[HSE06 ΔSCF on r²SCAN geometries] monoclinic hafnium(IV) oxide [P21/c], La–F defect pair (La_Hf–F_i), charge -2, atom: F with 3 Hf at 2.21 to 2.83 Å, 7 O at 2.35 to 2.72 Å and 1 La at 2.47 Å, part of the defect (remark: such values missed their lab check, which had only other elements): ΔEB(F 1s) relative to F_O (q = +1) = -2.15 eV
[HSE06] gallium mononitride, Mn–Be defect pair (Mn_Ga–Be_i), charge +1, spin 5/2, about Cs symmetry, nucleus: Ga with 4 N at 1.91 to 1.96 Å, 3.18 Å from the atom with the most spin, mean of 2 alike (remark: the isotropic part lacks core polarization): isotropic hf interaction constant a of ⁶⁹Ga = 8.96 MHz, b(⁶⁹Ga) (axial hf term, A∥ = a + 2b) = 0.81 MHz
[PBEsol on HSE06 geometries] aluminium nitride, Na replacing Al, charge -1, spin 1/2, about Cs symmetry, nucleus: Al with 4 N at 1.88 to 1.90 Å, 4.57 Å from the atom with the most spin, mean of 2 alike (remark: the isotropic part lacks core polarization): isotropic hyperfine parameter a for ²⁷Al = -1.32 MHz, axial part b of the aluminum-27 hyperfine interaction (A∥ = A_iso + 2b) = 1.49 MHz
[r²SCAN+rVV10] (101)-oriented alpha-cristobalite SiO2 with a silanol number of 4.9 OH/nm2 (all single silanols), reaction B-O-H* + InMe3 → B-O-InMe2* + CH4 (next cycle's ligand exchange; following O-H* + BCl3 → O-BCl2* + HCl and then O-BCl2* + H2O → O-BCl(OH)* + HCl and then O-BCl(OH)* + H2O → O-B(OH)2* + HCl; the grafted B is bonded to one O of the surface), 1.63 nm² surface cell (remark: this method missed its lab check on barriers; other bonds change too): reverse barrier from the adsorbed products = 1.56 eV
[PBE0-D4//rev-vdW-DF2] solid C4H10BCl3O (SMILES CC[O+](CC)[B-](Cl)(Cl)Cl), molecular crystal, space group Pbcn, 8 formula units per primitive cell (remark: the same calculation in rev-vdW-DF2 missed its lab check on differences between like compounds): vibrationless sublimation energy Δ_subE at 0 K = 87.2 kJ mol⁻¹, molar enthalpy of sublimation at T = 298 K = 82.5 kJ mol⁻¹, D4 dispersion correction to the static sublimation energy = 69.7 kJ mol⁻¹
[rev-vdW-DF2//r²SCAN+rVV10] H-terminated Ge(001)-(2×1) except at the reaction site, reaction Si3H8(g) → SiH(SiH3)2* + H* (dissociative adsorption; SiH(SiH3)2 goes to the Ge atom and H to the Sn atom) at the two atoms of one dimer (bare Ge and bare Sn), surface cell area 2.56 nm² (remark: not checked against measurements): binding energy before reaction (negative if bound) = -0.56 eV, reaction energy relative to the separated reactants = -1.26 eV
[PBEsol] Al at the coincidence boundary between Ru (0001) and 3C-SiC (111) terminated by Si, Γ = 1/0.76 atoms/nm², 4:3 interface supercell, twisted by 30°, SiC lattice strained 1.4% and 1.4% (remark: the same calculation in r2SCAN missed its lab check; an idealized interface, with no sites tried inside the SiC; a lower, rearranged form on a fracture surface isn't counted; includes a transfer of charge that parted faces wouldn't have): Rice-Wang strengthening energy per solute atom (positive = strengthening, negative = embrittling), solute remaining on the SiC surface = -0.40 eV
[ωB97X-D3(BJ)] transition state for the gas-phase protolysis reaction SiHI2CH3 + HI → SiHI3 + CH4, on the singlet surface: incipient H–C bond distance = 1.23 Å, H–C Mayer bond order (forming bond) = 0.51